Within r2SCAN, Zn3(AsO4)2 (C2/c) is found to have a hydrostatic bulk modulus of 10.4 GPa.
intermetallic Nb6Ir7Al16 (Fm-3m) was studied in r2SCAN, where its average net Bader charge per Nb atom equals 0.78 e, its average net Bader charge per Ir atom equals -4.92 e and its average net Bader charge per Al atom equals 1.86 e.
intermetallic HfMnCo (Imma) was studied in r2SCAN, where its magnetic moment on the hafnium atom equals -0.48 μB, its magnetic moment on the manganese atom equals 2.96 μB and its magnetic moment on the cobalt atom equals 1.56 μB.
Within HSE06, Na3Li3Al2F12 (sodium lithium aluminum fluoride) (Ia-3d) is found to have a computed bandgap of 9.72 eV.